Calculated properties

r2SCAN with HSE06 band edges predicts that V_S in CaAl4S7 in Pmn21, orthorhombic (Wyck. 4b, frac. coords. 0.12 0.31 0.31) (remark: further charges may be stable) has a charge-state transition level (+2/0) referenced to the VBM of 1.66 eV, a charge-state transition level (+2/0) under the CBM of 2.86 eV, a charge-state transition level (0/-1) referenced to the VBM of 3.98 eV, a charge-state transition level (0/-1) under the CBM of 0.54 eV, a charge-state transition level (-1/-2) referenced to the VBM of 4.04 eV and a charge-state transition level (-1/-2) under the CBM of 0.48 eV.
r2SCAN+U predicts that the (010) surface of Sr2MnWO6 in P21/c (ending in O over O) has a shift of the outer O atoms toward the vacuum, relative to the slab midplane of -0.20 Å.
hybrid DFT (HSE06) predicts that the (010) surface plane of Sc(NH3)Br3 in P-1, triclinic (outermost layer Br, subsurface Br, from the bulk band edges) has a valence band maximum below the vacuum level of 7.90 eV.
DFT (r2SCAN) gives the (01-1) surface plane of WMoO4 in P-1, triclinic (outermost layer 2 O, subsurface WMo) an azimuthally averaged tensile surface stress of -0.2 N/m.
DFT (r2SCAN) gives the (010) surface plane of EuSn in Cmcm, orthorhombic (outermost layer Eu, subsurface Sn) a shift of the outer Eu atoms toward the vacuum, relative to the slab midplane of -0.10 Å.
DFT (r2SCAN) predicts that TiCrC2 in P63/mmc, hexagonal has a closest Cr–C contact distance of 2.05 Å and a closest Ti–C contact distance of 2.13 Å.
DFT (r2SCAN) predicts that Zn8Se7S in F-43m, cubic has a closest Zn–S contact distance of 2.37 Å and a closest Zn–Se contact distance of 2.44 Å.
DFT (r2SCAN) predicts that the (110) surface of Tb4FeGa12 in Im-3m (ending in Tb2Ga2 over 2 Ga) has a work function Φ of 3.45 eV.
hybrid DFT (HSE06) gives H_i in wurtz-stannite Ag2ZnSiS4 a charge-state transition level (+1/-1) referenced to the VBM of 1.65 eV and a charge-state transition level (+1/-1) under the CBM of 0.89 eV.
hybrid DFT (HSE06) predicts that the V_Al–La_Al center in α-alumina (remark: La_Al–v_Al(+2) can rearrange into a lower defect; the host may rearrange around La_Al–v_Al(+2); La_Al–v_Al(0) can rearrange into a lower defect; the host may rearrange around La_Al–v_Al(0); La_Al–v_Al can rearrange into a lower defect) has a charge-state transition level (+2/0) referenced to the VBM of 0.53 eV and a charge-state transition level (+2/0) under the CBM of 7.58 eV.
hybrid DFT (HSE06) predicts that N_O in LuYO2(O2) in Cm, monoclinic (2a position with (x, y, z) = (0.59, 0, 0.78)) has a charge-state transition level (+3/+2) referenced to the VBM of 0.44 eV, a charge-state transition level (+3/+2) under the CBM of 5.41 eV, a charge-state transition level (+2/+1) referenced to the VBM of 0.73 eV, a charge-state transition level (+2/+1) under the CBM of 5.12 eV, a charge-state transition level (+1/0) referenced to the VBM of 2.11 eV and a charge-state transition level (+1/0) under the CBM of 3.75 eV.
r2SCAN with HSE06 band edges predicts that H_i in Sr2Hf3O8 in C2/m, monoclinic (optimal growth conditions for forming the defect) has a midgap formation energy of 0.63 eV.
DFT (r2SCAN) predicts that a statistically disordered mixed crystal of TaxHf1−xB2 (x = 0.75) in P6/mmm, hexagonal has a cell volume per atom of 9.3 Å³ per atom.
DFT (r2SCAN) gives the (10-11) surface plane of Na3As-type sodium phosphide (outermost layer Na, subsurface 2 Na, from the bulk band edges) a valence band maximum below the vacuum level of 2.65 eV.
r2SCAN+rVV10 with HSE06 band edges predicts that interstitial O in alpha-PbO in P4/nmm (in the growth that favours it most) (remark: further charges may be stable) has a midgap formation energy of 0.87 eV.
DFT (r2SCAN) gives a dilute Se impurity in Mn2CoAl in F-43m, cubic (remark: it replaces Al) an enthalpy of dissolution per solute atom at saturation of 3.10 eV, a misfit volume ΔV of 3.0 Å³ per solute atom and a solute magnetic moment of 0.1 μ_B.